First-principles data

compound, space group, method, result
TlCeBr4, No. 15, r²SCAN+U, mean Bader charge (Tl) 0.74 e; mean Bader charge (Ce) 2.00 e; mean Bader charge (Br) -0.68 e
PuB2, P6/mmm, r2SCAN meta-GGA, mean Bader charge (Pu) 1.18 e; mean Bader charge (B) -0.59 e
ScPtZn, Cmcm, r2SCAN meta-GGA, mean Bader charge (Sc) 1.66 e; mean Bader charge (Pt) -1.78 e; mean Bader charge (Zn) 0.12 e
AuAlS2, No. 15, r²SCAN+rVV10, mean Bader charge (Au) 0.17 e; mean Bader charge (Al) 2.34 e; mean Bader charge (S) -1.25 e
Ba4SrCl10, I4/m, r²SCAN+rVV10, mean Bader charge (Ba) 1.62 e; mean Bader charge (Sr) 1.67 e; mean Bader charge (Cl) -0.82 e
NaCl-type ytterbium(II) sulfide, -, r2SCAN meta-GGA, mean Bader charge (Yb) 1.53 e; mean Bader charge (S) -1.53 e
YAg3Ti4O12, No. 204, r2SCAN meta-GGA, mean Bader charge (Ag) 0.93 e; mean Bader charge (Y) 2.27 e; mean Bader charge (Ti) 2.35 e; mean Bader charge (O) -1.20 e
Rb3AcBi2S6, No. 12, r²SCAN+rVV10, mean Bader charge (Rb) 0.80 e; mean Bader charge (Bi) 1.37 e; mean Bader charge (Ac) 2.06 e; mean Bader charge (S) -1.20 e
Pd5Pt2Zn4, No. 12, r2SCAN meta-GGA, mean Bader charge (Pd) -0.23 e; mean Bader charge (Pt) -0.53 e; mean Bader charge (Zn) 0.56 e
V2Ni6Rh, No. 12, r2SCAN meta-GGA, mean Bader charge (V) 1.17 e; mean Bader charge (Ni) -0.28 e; mean Bader charge (Rh) -0.69 e
KAgBeCl4, P21/m, r²SCAN+rVV10, mean Bader charge (K) 0.87 e; mean Bader charge (Ag) 0.64 e; mean Bader charge (Be) 1.72 e; mean Bader charge (Cl) -0.81 e
La3Ir2Pt2Si4, No. 71, r2SCAN meta-GGA, mean Bader charge (La) 1.62 e; mean Bader charge (Ir) -1.39 e; mean Bader charge (Pt) -1.61 e; mean Bader charge (Si) 0.28 e